ZnHgGeTe$_{4}$ in I-4
functional: r²SCAN+rVV10
B$_{0}$: 35 GPa

Hf$_{4}$MoN$_{2}$ (hafnium molybdenum nitride) in I4/mmm
functional: PBEsol
magnetic moment per atom: 0.00 μ_B/atom